- Al2Cu in No. 140, off-center S on the Al site: PBEsol (remark: not checked against measurements) ΔEf relative to the most stable S site (Cu-rich limit set by E_f = 0 for a native defect) 0.00 eV, ΔEf relative to the most stable S site (Al-rich limit set by E_f = 0 for a native defect) 0.14 eV, defect formation energy relative to the lowest-energy S site, with chemical potentials halfway between their extremes 0.00 eV
- Au in Fm-3m, off-center S on Au's site: RPBE (remark: not checked against measurements) ΔEf relative to the most stable S site 0.00 eV
- CoSi in P213, S on Si's site: r2SCAN (remark: not checked against measurements) ΔEf relative to the most stable S site (Co-rich limit set by E_f = 0 for a native defect) 0.00 eV, ΔEf relative to the most stable S site (Si-rich limit set by E_f = 0 for a native defect) 0.00 eV, defect formation energy relative to the lowest-energy S site, with chemical potentials halfway between their extremes 0.00 eV
- W in No. 229, S interstitial: r2SCAN (remark: not checked against measurements; may not be converged with the cell's size) ΔEf relative to the most stable S site 3.26 eV
- CoSi2 in Fm-3m, S on Si's site: r2SCAN (remark: not checked against measurements) ΔEf relative to the most stable S site (Co-rich limit set by E_f = 0 for a native defect) 0.00 eV, ΔEf relative to the most stable S site (Si-rich limit set by E_f = 0 for a native defect) 0.69 eV, defect formation energy relative to the lowest-energy S site, with chemical potentials halfway between their extremes 0.00 eV
- ScAl3 in No. 221, S interstitial: PBEsol (remark: not checked against measurements; a host atom left its site as it relaxed; may not be converged with the cell's size) ΔEf relative to the most stable S site (Al-rich limit set by E_f = 0 for a native defect) 1.87 eV, ΔEf relative to the most stable S site (Sc-rich limit set by E_f = 0 for a native defect) 2.19 eV, defect formation energy relative to the lowest-energy S site, with chemical potentials halfway between their extremes 1.77 eV
- MoSi2 in No. 139, off-center S on the Mo site: PBEsol (remark: not checked against measurements) ΔEf relative to the most stable S site (Mo-rich limit set by E_f = 0 for a native defect) 7.54 eV, ΔEf relative to the most stable S site (Si-rich limit set by E_f = 0 for a native defect) 0.00 eV, defect formation energy relative to the lowest-energy S site, with chemical potentials halfway between their extremes 3.23 eV
- AlNi in No. 221, S-for-Al substitution: PBEsol (remark: not checked against measurements) ΔEf relative to the most stable S site (Ni-rich limit set by E_f = 0 for a native defect) 0.00 eV, ΔEf relative to the most stable S site (Al-rich limit set by E_f = 0 for a native defect) 0.86 eV, defect formation energy relative to the lowest-energy S site, with chemical potentials halfway between their extremes 0.00 eV
- Rh in No. 225, S interstitial: PBEsol (remark: not checked against measurements) ΔEf relative to the most stable S site 0.96 eV
- Ag in Fm-3m, S on Ag's site: RPBE (remark: not checked against measurements) ΔEf relative to the most stable S site 0.00 eV